Calculated properties

| Compound | Case | Method | Remark | Initial-state In 1s binding energy relative to the average for indium in the defect-free film [eV] | Initial-state In 1s core-level binding energy shift relative to the same atom in the defect-free structure [eV] |
|---|---|---|---|---|---|
| non-crystalline In–Ga–Zn oxide with [In]:[Ga]:[Zn] = 1:4:1 | In atom (bonded to 6 O; 2.72 Å from the defect) at interstitial H (charge -1; as a hydroxyl; nearest metals Ga at 2.4 Å, In at 2.7 Å, Ga at 3.0 Å, Ga at 3.3 Å and Ga at 3.4 Å) | r2SCAN meta-GGA | not checked against measurements; a learned potential made the glass; metals trap two of the electrons, and in HSE06 such forms are almost never as stable as charge +1; includes a lasting rearrangement of the glass; without the cell's charged background, about 0.2 eV higher per unit of positive charge; with the core hole its sign may differ | 0.15 | 0.69 |
| non-crystalline In–Ga–Zn oxide with [In]:[Ga]:[Zn] = 3:1:2 | In atom (bonded to 5 O; 3.23 Å from the defect) at an O vacancy (charge 0; the missing O was bonded to 1 In and 2 Zn; nearest metals Zn at 1.7 Å, Zn at 1.8 Å, In at 1.8 Å, In at 3.2 Å and Ga at 3.5 Å) | r2SCAN meta-GGA | not checked against measurements; a learned potential made the glass; with the core hole its sign may differ | 0.46 | 0.06 |
| amorphous oxide of In and Ga in the atomic ratio 1:1 | In atom (bonded to 5 O; to 6 O without the defect; 2.45 Å from the defect) at an O vacancy (charge +2; the missing O was bonded to 2 In and 2 Ga; nearest metals Ga at 2.0 Å, Ga at 2.1 Å, In at 2.4 Å, In at 2.5 Å and Ga at 3.2 Å) | r2SCAN meta-GGA | not checked against measurements; a learned potential made the glass; without the cell's charged background, about 0.2 eV higher per unit of positive charge; with the core hole its sign may differ | -0.08 | -0.03 |
| amorphous In-Zn oxide (In:Zn = 5:1) | In atom (bonded to 6 O; 2.73 Å from the defect) at interstitial H (charge -1; as a hydroxyl; nearest metals In at 2.6 Å, In at 2.7 Å, In at 2.7 Å, In at 3.0 Å and In at 3.1 Å) | r2SCAN meta-GGA | not checked against measurements; a learned potential made the glass; it may ionize in a larger cell; metals trap two of the electrons, and in HSE06 such forms are almost never as stable as charge +1; includes a lasting rearrangement of the glass; without the cell's charged background, about 0.2 eV higher per unit of positive charge; with the core hole its sign may differ | -0.17 | -0.17 |
| amorphous oxide of In and Ga in the atomic ratio 1:5 | In atom (bonded to 5 O; to 6 O without the defect; 3.74 Å from the defect) at interstitial H (charge -1; as H on metal; nearest metals Ga at 1.6 Å, Ga at 2.3 Å, Ga at 2.4 Å, Ga at 2.8 Å and Ga at 3.0 Å) | r2SCAN meta-GGA | not checked against measurements; a learned potential made the glass; usually not the lowest form at this charge; without the cell's charged background, about 0.2 eV higher per unit of positive charge; with the core hole its sign may differ | -0.40 | -0.47 |
| amorphous In-Ga-Zn oxide (In:Ga:Zn = 10:1:1) | In atom (with a share of the trapped electrons; neighbours O at 2.18, 2.19 and 2.29 Å; H at 1.86 Å; nearest metal Ga at 2.76 Å; 1.4 Å from the defect) at an O vacancy with one H 2.5 Å away (charge -1; as H on metal; the missing O was bonded to 2 In and 1 Ga; the metals nearest to the vacant site are In at 1.4 Å, Ga at 1.6 Å, In at 2.2 Å, In at 3.2 Å and In at 3.5 Å) | r2SCAN meta-GGA | not checked against measurements; a learned potential made the glass; metals trap two of the electrons, and in HSE06 such forms are almost never as stable as charge +1; without the cell's charged background, about 0.2 eV higher per unit of positive charge; with the core hole its sign may differ | 0.73 | 0.85 |
| amorphous In-Ga-Zn oxide (In:Ga:Zn = 3:2:1) | In atom (bonded to 5 O; 3.95 Å from the defect) at an O vacancy holding one H (charge +1; as H on metal; the missing O was bonded to 3 In and 1 Ga; nearest metals In at 2.1 Å, In at 2.3 Å, In at 2.3 Å, Ga at 2.4 Å and Ga at 3.7 Å) | r2SCAN meta-GGA | not checked against measurements; a learned potential made the glass; without the cell's charged background, about 0.2 eV higher per unit of positive charge; with the core hole its sign may differ | -0.33 | -0.10 |
| non-crystalline In–Ga–Zn oxide with [In]:[Ga]:[Zn] = 5:1:3 | In atom (bonded to 5 O; 2.07 Å from the defect) at an O vacancy with one H 3.7 Å away (charge +1; as H on metal; the missing O was bonded to 3 In and 1 Zn; the metals nearest to the vacant site are Zn at 1.6 Å, In at 2.1 Å, In at 2.6 Å, Zn at 3.0 Å and In at 3.0 Å) | r2SCAN meta-GGA | not checked against measurements; a learned potential made the glass; without the cell's charged background, about 0.2 eV higher per unit of positive charge; with the core hole its sign may differ | 0.09 | 0.21 |
| non-crystalline In–Ga–Zn oxide with [In]:[Ga]:[Zn] = 2:3:1 | In atom (with a share of the trapped electrons; neighbours O at 2.17, 2.27, 2.27 and 2.40 Å; H at 1.91 Å; nearest metal Ga at 2.82 Å; 1.77 Å from the defect) at an O vacancy holding one H (charge -1; as H on metal; the missing O was bonded to 1 In, 1 Ga and 1 Zn; nearest metals In at 1.8 Å, Zn at 2.1 Å, Ga at 2.3 Å, In at 3.2 Å and In at 3.3 Å) | r2SCAN meta-GGA | not checked against measurements; a learned potential made the glass; it may ionize in a larger cell; metals trap two of the electrons, and in HSE06 such forms are almost never as stable as charge +1; includes a lasting rearrangement of the glass; without the cell's charged background, about 0.2 eV higher per unit of positive charge; with the core hole its sign may differ | 0.50 | 0.11 |
| amorphous oxide of In and Ga in the atomic ratio 3:1 | In atom (bonded to 6 O; 3.83 Å from the defect) at an O vacancy (charge +2; the missing O was bonded to 2 In and 1 Ga; nearest metals Ga at 2.3 Å, In at 2.5 Å, In at 2.5 Å, Ga at 2.6 Å and In at 2.9 Å) | r2SCAN meta-GGA | not checked against measurements; a learned potential made the glass; without the cell's charged background, about 0.2 eV higher per unit of positive charge; with the core hole its sign may differ | 0.31 | 0.26 |
| non-crystalline In–Ga–Zn oxide with [In]:[Ga]:[Zn] = 1:2:1 | In atom (neighbours O at 2.08, 2.16, 2.21, 2.25 and 2.33 Å; nearest metal Zn at 2.99 Å; 2.83 Å from the defect) at interstitial H (charge +1; as a hydroxyl; nearest metals Ga at 2.5 Å, Zn at 2.5 Å, Zn at 2.6 Å, In at 2.8 Å and Ga at 3.0 Å) | r2SCAN meta-GGA | not checked against measurements; a learned potential made the glass; without the cell's charged background, about 0.2 eV higher per unit of positive charge; with the core hole its sign may differ | 1.11 | 0.53 |
| amorphous oxide of In and Zn in the atomic ratio 2:1 | In atom (neighbours O at 2.01, 2.01, 2.05 and 2.08 Å; nearest metal In at 3.06 Å; 2.52 Å from the defect) at an O vacancy (charge +2; the missing O was bonded to 4 In; nearest metals In at 2.4 Å, In at 2.5 Å, In at 2.5 Å, In at 2.7 Å and Zn at 3.5 Å) | r2SCAN meta-GGA | not checked against measurements; a learned potential made the glass; without the cell's charged background, about 0.2 eV higher per unit of positive charge; with the core hole its sign may differ | -0.05 | 0.49 |
| amorphous oxide of In and Ga in the atomic ratio 2:1 | In atom (bonded to 5 O; to 6 O without the defect; 2.40 Å from the defect) at an O vacancy (charge 0; the missing O was bonded to 2 In and 1 Ga; nearest metals Ga at 1.7 Å, In at 1.9 Å, In at 2.4 Å, In at 3.0 Å and Ga at 3.1 Å) | r2SCAN meta-GGA | not checked against measurements; a learned potential made the glass; with the core hole its sign may differ | 0.21 | 0.29 |
| non-crystalline In–Ga–Zn oxide with [In]:[Ga]:[Zn] = 3:1:1 | In atom (bonded to 6 O; 2.23 Å from the defect) at an O vacancy (charge +2; the missing O was bonded to 4 In; nearest metals In at 2.2 Å, In at 2.6 Å, In at 2.7 Å, In at 3.1 Å and In at 3.6 Å) | r2SCAN meta-GGA | not checked against measurements; a learned potential made the glass; without the cell's charged background, about 0.2 eV higher per unit of positive charge; with the core hole its sign may differ | 0.23 | 0.19 |
| low-density a-InGaZnO₄ (ρ = 5.24 g/cm³) | In atom (with a share of the trapped electrons; neighbours O at 2.07, 2.18, 2.20, 2.37 and 2.37 Å; nearest metal In at 2.83 Å; 2.79 Å from the defect) at interstitial H (charge -1; as a hydroxyl; nearest metals Zn at 2.5 Å, Zn at 2.6 Å, In at 2.8 Å, Ga at 2.9 Å and Zn at 3.1 Å) | r2SCAN meta-GGA | not checked against measurements; a learned potential made the glass; the structure isn't a minimum in HSE06; metals trap two of the electrons, and in HSE06 such forms are almost never as stable as charge +1; without the cell's charged background, about 0.2 eV higher per unit of positive charge; with the core hole its sign may differ | -0.02 | 0.40 |
| amorphous oxide of In and Zn in the atomic ratio 1:2 | In atom (bonded to 5 O and 1 H; to 6 O without the defect; 2.10 Å from the defect) at an O vacancy holding two H (charge +2; as one H on metal and a hydroxyl; the missing O was bonded to 1 In and 3 Zn; nearest metals Zn at 1.9 Å, Zn at 2.0 Å, In at 2.2 Å, Zn at 2.2 Å and Zn at 2.8 Å) | r2SCAN meta-GGA | not checked against measurements; a learned potential made the glass; without the cell's charged background, about 0.2 eV higher per unit of positive charge; with the core hole its sign may differ | 0.71 | 0.34 |